Computed values

| Crystal | Space group | Method | Bulk modulus [GPa] |
|---|---|---|---|
| zinc molybdenum oxide Zn2MoO4 | P4122, no. 91 | DFT (r2SCAN) | 186 |
| magnesium aluminum tin nitride MgAl2SnN4 | P-421c, no. 114 | DFT (r2SCAN) | 166 |
| gadolinium mercury phosphide GdHg8P15 | P1, no. 1 | r2SCAN+rVV10 | 35 |
| GdFe15InSi15O48 | P1 | r2SCAN+U | 96 |
| Na6Cu7O14 | C2/m | DFT (r2SCAN) | 56 |
| ScTaC | R-3m | DFT (r2SCAN) | 144 |
| yttrium thorium silicide YThSi2 | Pmma, no. 51 | DFT (r2SCAN) | 97 |
| Al3BC | P63cm | DFT (r2SCAN) | 152 |